1. VCu2Zn in P4/mmm: HSE03 computed electronic band gap 0.00 eV
2. ZrV3C2N2 in Pmmm, no. 47: r2SCAN meta-GGA computed electronic band gap 0.00 eV